DFT results

We ran ωB97M-V//ωB97X-D3(BJ) on the gas-phase dissociative ionization e⁻ + CF3CH2CF3 → CF3CH2 + CF3⁺ + 2 e⁻ (parent molecule: 1,1,1,3,3,3-hexafluoropropane) and found that its thermochemical reaction threshold ΔE(0 K) is 13.15 eV. When the electron-induced heterolytic dissociation RhH(CO)4 → RhH(CO)3⁻ + CO⁺ in the gas phase is calculated with ωB97M-V//ωB97X-D3(BJ) (remark: not checked against measurements), the thermochemical reaction threshold ΔE(0 K) is 13.88 eV. When the gas-phase dissociative ionization e⁻ + MePO3H2 → PO(OH)2 + CH3⁺ + 2 e⁻ (parent molecule: methylphosphonic acid) is calculated with ωB97M-V//ωB97X-D3(BJ) (remark: not checked against measurements), the thermochemical reaction threshold ΔE(0 K) is 13.75 eV. When dissociative electron capture by gaseous NHBr2 to give NBr2 + H⁻ is calculated with PBE0-D3(BJ)//ωB97X-D3(BJ) (remark: not checked against measurements), the thermochemical reaction threshold ΔE(0 K) is 2.73 eV. When the gas-phase electron-impact dissociative ionization C3F6 + e⁻ → CF3CFCF⁺ (rearranged) + F + 2e⁻ (parent molecule: hexafluoropropene) is calculated with PBE0-D3(BJ)//ωB97X-D3(BJ), the thermochemical reaction threshold ΔE(0 K) is 12.63 eV. We ran PBE0-D3(BJ)//ωB97X-D3(BJ) on the gas-phase dissociative ionization e⁻ + Mo(allyl)(CO)2 → Mo(CO)2 + allyl⁺ + 2 e⁻ (remark: not checked against measurements; a ground state's spin is unsure) and found that its thermochemical reaction threshold ΔE(0 K) is 11.10 eV. When the gas-phase dissociative ionization e⁻ + SOF2 → SOF + F⁺ + 2 e⁻ is calculated with B2GP-PLYP-D3(BJ)//ωB97X-D3(BJ) (remark: not checked against measurements), the thermochemical reaction threshold ΔE(0 K) is 21.25 eV. We ran r2SCAN-D4//ωB97X-D3(BJ) on gas-phase negative ion formation via e⁻ + H3PO4 → HOPO2OH⁻ + H (parent molecule: phosphoric acid) (remark: not checked against measurements) and found that its thermochemical reaction threshold ΔE(0 K) is 0.60 eV.